First-principles data

Formula  Symmetry  Case  Method  Remark  Result
unsupported (110) slab of rutile TiO2 (space group P42/mnm) containing 4 cation layers  -  2×1 in-plane cell, uptake of 5 H2O per face per 38 Å²  r²SCAN+rVV10  this method missed its lab check  surface energy per unit area (mean of both faces, relative to the crystal and free H2O at 0 K) -0.96 J m⁻²; integral adsorption energy per H2O, starting from the uncovered film (negative for exothermic uptake) -0.857 eV
the reaction SiCl2SiCl3* → SiCl3* + SiCl2* on Ni/Si-terminated NiSi(111)  -  -  harmonic transition-state theory on rev-vdW-DF2  this method missed its lab check on barriers; an earlier saddle may be higher  log10 kf(200 °C) in s⁻¹ 7.8; log10 kf(300 °C) in s⁻¹ 8.6; log10 kf(400 °C) in s⁻¹ 9.1; log10 of the reverse rate constant in s⁻¹ at 300 °C, per site at unit coverages 1.5
InGaZnO4 with an amorphous structure  -  In atom (bonded to 6 O at 2.11 to 2.49 Å), pristine, quenched model 1  LAK on r²SCAN geometries  such values missed their lab check, which had only other elements; a learned potential made the glass; the sign means little, as η is near 1  QCC C_Q for In-115 -156 MHz
single gas-phase pair of neutral Mg and Te atoms  -  ΔE = E_pair − ΣE_atom, lowest electronic state identified  scalar-relativistic ωB97M-V  not checked against measurements  interaction energy ΔE_int at 1.2 Å 46.93 eV; interaction energy ΔE_int at 1.3 Å 32.19 eV; interaction energy ΔE_int at 1.4 Å 22.24 eV; interaction energy ΔE_int at 1.5 Å 15.24 eV; interaction energy ΔE_int at 1.6 Å 10.17 eV; interaction energy ΔE_int at 1.8 Å 3.795 eV
α-Ga2O3  #167  Si substitutional on Ga (Si_Ga), q = +1  DFT (r2SCAN)  -  smallest eigenvalue of the on-site force-constant matrix of Si 22.3 eV/Å²; Si self-force constant in the principal direction of intermediate stiffness 25.5 eV/Å²; maximum principal value of the onsite force-constant tensor Φii of the silicon atom 25.5 eV/Å²
Ca-doped BaTiO3 perovskite (5 Ca replacing Ba per 8 f.u.)  -  one quasi-random cell, stress-free, space group Pmm2  r²SCAN+rVV10  not checked against measurements  largest O displacement magnitude u_max from ideal positions 0.38 Å
B-substituted PtSi(011) (Si-terminated, one Si → B, site depth 3.1 Å)  -  lattice parameters b < a < c  rev-vdW-DF2  this method missed its lab check on pure metals  formation energy of substitutional B at the Si site relative to BH3(g) − 3/2 H2(g) and Si(s) 0.22 eV; segregation energy relative to the equivalent site 5.1 Å below the surface (negative if this site is favored) -0.10 eV
amorphous SiO2 with 4.1 OH per nm²  -  reaction Ru(acac)2(CO)2 → Ru(acac)2(CO)* + CO (Ru(acac)2(CO)2 = bis(acetylacetonato)dicarbonylruthenium) at a full inhibitor layer of acetic acid (bound by AcOH + OH* → C2H3O2* + H2O; 3.4 per nm²), 1.45 nm² cell, gas at 10 Pa  transition-state theory on optB88-vdW//r²SCAN+rVV10  not checked against measurements; one patch of a glass that a learned potential made; the separated products may be too high; the slab has a lower form; with estimated vibrations  Ea,des of the gaseous product at 250 °C (Arrhenius) 0.37 eV; log10 of the desorption rate constant of the gaseous product in s⁻¹ at 250 °C 12.3
elementary step CH2NH2* → CH2NH* + H* on the Ni-terminated (100) surface of δ-Ni2Si (axes b < a < c)  -  -  harmonic transition-state theory on optB88-vdW//rev-vdW-DF2  the same calculation in rev-vdW-DF2 missed its lab check on barriers  log10 kf(200 °C) in s⁻¹ 3.3; log10 kf(300 °C) in s⁻¹ 5.2; log10 kf(400 °C) in s⁻¹ 6.5; log10 of the reverse rate constant in s⁻¹ at 300 °C, per site at unit coverages 5.6
clean Ir(111) surface  -  Se atom (bonded to 3 Ir of the surface) of reacted H2Se (split into Se (on Ir) and 2 × H (on Ir)), surface coverage 0.98 nm⁻²  PBEsol ΔSCF on r²SCAN+rVV10 geometries  not checked against measurements; other products may be lower  ΔBE(Se 3d5/2) vs. Se bonded to 2 H in gas-phase H2Se, after adding the work function Φ of the adsorbate-free surface -2.26 eV
Hf(SiCl3)Cl2 + Cl channel of gas-phase Hf(SiCl3)Cl3 dissociation  -  -  PBE0-D3(BJ)//ωB97X-D3(BJ)  not checked against measurements  bond cleavage energy at 0 K 5.40 eV
Si(111), with one OH on each top Si atom  -  reaction O-H* + HfCl4 → O-HfCl3* + HCl (first ligand exchange), lateral cell area of 1.15 nm²  rev-vdW-DF2//r²SCAN+rVV10  r2SCAN+rVV10 missed its lab check on barriers; the saddle covers only part of the step  activation energy with respect to the adsorbed reactant 0.29 eV; transition-state energy relative to the separated reactants -0.68 eV; reverse activation energy from an intermediate 0.39 eV; Ea,overall incl. desorption (largest energy increase from any state to a later one) 0.29 eV
a-InZnO (In:Zn = 1:3)  -  In atom (bonded to 5 O at 2.07 to 2.18 Å), pristine, quenched model 4  r²SCAN with semicore states  such values missed their lab check, which had only other elements; a learned potential made the glass  QCC C_Q for In-115 313 MHz
monoclinic As2Te3  -  Sb substitutional on As (Sb_As), 4i Wyckoff site, 3 Te neighbours, mean distance 2.67 Å  r²SCAN+rVV10  -  Bader charge of the Sb atom in charge state 0 0.52 e
a-InGaO (In:Ga = 1:5)  -  Ga atom (neighbours O at 1.86, 1.87 and 1.89 Å; H at 1.64 Å; nearest metal Ga at 3.22 Å; 1.64 Å from the defect) at an O vacancy holding two H (charge +2; as one H on metal and a hydroxyl; the missing O was bonded to 1 In and 3 Ga; nearest metals Ga at 1.9 Å, Ga at 2.2 Å, Ga at 2.3 Å, In at 2.5 Å and Ga at 3.6 Å)  DFT (r2SCAN)  not checked against measurements; a learned potential made the glass; without the cell's charged background, about 0.2 eV higher per unit of positive charge; with the core hole its sign may differ  initial-state Ga 1s core-level shift (CLS) from the mean Ga binding energy in the defect-free film 0.70 eV; defect-induced initial-state shift in the Ga 1s binding energy of the same atom 0.21 eV
gas-phase reaction SnCl3(OMe) → SnHCl3 + HCHO  -  -  PBE0-D3(BJ)  not checked against measurements  single-step barrier height in enthalpy at 298 K 221.3 kJ/mol; Δ‡S (one step, 298 K, 1 bar) -7 J/(mol K)
β-Si3N4(10-10) with 4.5 NH2 and 4.5 NH per nm²  -  band of the symmetric N-H stretch of hydrogen-bonded NH2 bonded to Si (6 modes per cell), 1.3 nm² cell  rev-vdW-DF2  -  average bond length for the stretching mode 1.027 Å
monoclinic ZrO2  P21/c  F on O's site, charge 0, spin 1/2, on the O site with 3 Zr at a mean 2.09 Å, about C1 symmetry, nucleus: Zr with 7 O at 2.07 to 2.29 Å, 3.32 Å from the atom with the most spin  DD-PBE0 on HSE06 geometries  hardly checked against measurements for such a metal; much of the isotropic part may be the PAW potential's error; the isotropic part is numerically unsure by about 3 MHz; the orbital term is left out, and may be large; the isotropic part lacks core polarization  ⁹¹Zr isotropic hyperfine coupling constant 11.0 MHz
Cl at an Al site of the [-111] Σ7 (321) symmetric tilt grain boundary in NiAl with the CsCl structure  -  one segregated atom for every 0.92 nm² of boundary  DFT (PBEsol)  not checked against measurements; the solute relaxes over 1 Å off that site  energy of the solute at its most stable segregation site minus that on a substitutional site in bulk NiAl -1.36 eV
gaseous CoCp(CO)2  -  name: dicarbonyl(cyclopentadienyl)cobalt  ωB97X-D3(BJ)  -  zero-point energy 2.797 eV
clean W(110) surface  -  reaction C4H7O* → C3H7* + CO* at a full inhibitor layer of butanoic acid (bound by nPrCOOH → C4H7O* + O* + ½ H2; 4.0 per nm²), slab cell with a surface area of 1.48 nm²  transition-state theory on r²SCAN+rVV10  this method missed its lab check on layers' densities and losses; faster ways of decomposing weren't searched; the product can fall back, so it assumes a further step that takes 1 s; the products may lie far above their lowest places  log10 of the net rate per site in s⁻¹ at 150 °C, for this reaction in the absence of competing ones -20.4; log10 of the net rate per site in s⁻¹ at 250 °C, for this reaction in the absence of competing ones -16.5; log10 of the net rate per site in s⁻¹ at 350 °C, for this reaction in the absence of competing ones -13.9; log10 of the net rate per site in s⁻¹ at 450 °C, for this reaction in the absence of competing ones -12.0
MoN  Pnma  Si on N's site, rich limits set by the pure elements or spontaneous vacancies, ignoring other compounds  DFT (r2SCAN)  not checked against measurements; the perfect host can distort, which makes this less sure  defect formation energy of dissolved Si, Mo-rich chemical potentials, bulk Si reference 3.37 eV; defect formation energy of dissolved Si, N-rich chemical potentials, bulk Si reference 4.40 eV
CuCl(110) slab  -  ligand transfer Cl* + CF3COOH → CF3COO* + HCl, which hands CF3COO to a top Cu atom (originally bonded to 3 Cl), A = 1.60 nm² per surface cell  RPBE//r²SCAN+rVV10  not checked against measurements; the whole slab distorted, so it may not be the real surface  adsorption energy before reaction (negative if bound) 0.17 eV; ΔEr between separated reactants and separated products, surface in its lowest-lying structure found 1.01 eV
amorphous In-Ga-Zn oxide (In:Ga:Zn = 3:1:2)  -  O atom (bonded to 1 In and 2 Zn; 3.24 Å from the defect) at interstitial H (charge -1; as H on metal; nearest metals Zn at 1.8 Å, In at 1.9 Å, In at 2.8 Å, Zn at 3.1 Å and Ga at 3.3 Å)  DFT (r2SCAN)  not checked against measurements; a learned potential made the glass; usually not the lowest form at this charge; without the cell's charged background, about 0.2 eV higher per unit of positive charge; with the core hole its sign may differ  initial-state O 1s core-level shift (CLS) from the mean O binding energy in the defect-free film -0.41 eV; defect-induced initial-state shift in the O 1s binding energy of the same atom -0.26 eV